cubic intermetallic NbV₂(211) slab (Fd-3m) / r2SCAN+rVV10 / work function: 4.06 eV